First-principles data

crystal; symmetry; case; functional; result
trigonal RbNaTeI6; No. 149; -; PBEsol+D4; "mean electronic relative permittivity 4.671; long-wavelength refractive index (mean over directions) 2.161; birefringence (extraordinary less ordinary index) -0.050"
Sr2ZnTe2F2; P-4m2; +1.2% biaxial strain in the (100) plane; HSE06; calculated smallest direct gap 2.526 eV
tetragonal In2Te5; No. 87; -1.5% biaxial strain in the (001) plane; HSE06; calculated band gap 1.57 eV
tetragonal Ag2GaSn; No. 123; -; LDA; elastic constant C44 -7.70 GPa